According to r²SCAN, Cu hopping along the Ir/TiN coincidence interface (Ir(111) ∥ TiN(111), N-terminated) (lattices matched 16:13 by surface cells, in-plane rotation 13.9°, TiN lattice strained to fit by 0.8% and 0.8%) (remark: this method missed its lab check; an idealized interface) has a Cu interstitial(cy) migration barrier along [-101] of 1.69 eV and a Cu interstitial(cy) migration barrier along [1-21] of 1.69 eV.